Crystal	Functional	Result	lab value
beta-LiGaO2	DFT (r2SCAN)	formation energy from the elements -2.2 eV per atom	-
cubic Mg2Si	HSE06+D3	calculated energy gap 0.5 eV	band gap = 0.77 eV (antifluorite, 0 K)